Calculated properties

When triclinic Ga14Se7Bi2Te12 in P1 (dopants on nearby sites) is calculated with HSE06 hybrid DFT, the computed max. energy gap near E_F is 0.565 eV and the computed HOMO-LUMO gap is 0.358 eV. We ran EV93 on Ga_Al in monoclinic K2Al2O3F2 in C2/m (25% Ga-doped) and found that its computed max. energy gap near E_F is 4.438 eV and its computed HOMO-LUMO gap is 4.438 eV.